Computed values

- open-framework Si (Si24) [#63], substitutional P, site 8f at 0 0.03 0.09, in the growth that favours it most: r2SCAN with HSE06 band edges (remark: further charges may be stable) ΔE_f(q = +1) with the Fermi energy at the VBM -0.06 eV, ΔE_f(q = 0) with the Fermi energy at the VBM 0.94 eV
- beta-TaON [#14], Si atom occupying a N lattice site, in the growth that favours it most: r2SCAN with HSE06 band edges ΔE_f(q = +3) with the Fermi energy at the VBM -1.66 eV, ΔE_f(q = +2) with the Fermi energy at the VBM 0.77 eV
- Te2SeO7 [#31], Nb atom occupying a Te lattice site, in equilibrium with the phases into which the crystal would decompose: r2SCAN+rVV10 with HSE06 band edges ΔE_f(q = +1) with the Fermi energy at the VBM -0.88 eV, ΔE_f(q = -1) with the Fermi energy at the VBM 2.52 eV
- ScWN3 [#11], native N interstitial, in equilibrium with the phases into which the crystal would decompose: r2SCAN with HSE06 band edges (remark: further charges may be stable) ΔE_f(q = +2) with the Fermi energy at the VBM -0.23 eV